Simulation summary

With r²SCAN+U+rVV10, we obtain for Ag2Mn3Br8 (R-3m) a dNN(Mn–Br) of 2.69 Å and a dNN(Ag–Br) of 2.89 Å. With r²SCAN+rVV10, we obtain for K₂HgNpS₄ (P2/m) a dNN(Hg–S) of 2.71 Å, a dNN(Np–S) of 2.71 Å and a dNN(K–S) of 3.05 Å. With r2SCAN, we obtain for Zr₂Co₄P₃ (P-62m) a dNN(Co–P) of 2.11 Å and a dNN(Zr–P) of 2.55 Å. Calculations on Sc4CoAu3 (P4/mmm) with r2SCAN yield a dNN(Sc–Co) of 2.79 Å and a dNN(Sc–Au) of 2.92 Å.